{"formula": "SnHf₃O₈", "sg": "#71", "xc": "GGA-PBE", "electron band mass [mₑ]": 0.49}
{"formula": "Sn₂Ge₂SSe₃", "sg": "#6", "case": "2D slab, 1 layer", "xc": "rev-vdW-DF2", "remark": "doubtful", "electron band mass [mₑ]": 0.45}